Calculated properties

Crystal, Symmetry, Theory, Volumetric strain ΔV/V0 due to filling with Li [%], Average Li insertion potential vs. Li metal [V], E_hull of the Li-filled phase (that phase excluded from the hull) [meV per atom], Number of Li atoms inserted per formula unit, Mean lithium binding energy at interstitial sites [eV]
NiTeO4, P21/c, r2SCAN+U, 42.1, 2.42, 175, 2, 2.42
VO2(B), C2/m, r2SCAN+U, 2.9, 2.44, 41, 0.25, 2.44
CuO12V5, C2, r2SCAN+U, -0.3, 2.73, 57, 1, 2.73
LuO3V perovskite, -, r2SCAN+U, 14.7, 0.06, 202, 1, 0.06